DFT results

formula  symmetry  system  functional  result  lab value
beta-germanium nitride  -  under uniaxial strain of +1.6% in the [0001] direction  DFT-PBE  static relative permittivity 10.4  Ge3N4 (amorphous): static permittivity = 8 (film, vapor deposited, average over growth temperatures)
hexagonal HfWN2  P-6m2  (0001) plane strained biaxially by +2.4%  SevenNet-0 (machine-learned potential)  E(ε) − E(0) 11.96 meV/atom; mean biaxial stress (tension positive) 6.446 GPa  -
rhombohedral YAl3O6  R3  -  MACE-MPA-0 (machine-learned potential)  atomic volume 9.9 Å³ per atom  -
trigonal ScInTe3  P3m1  -  r²SCAN+D3(BJ)  formation energy per atom -0.72 eV atom⁻¹  -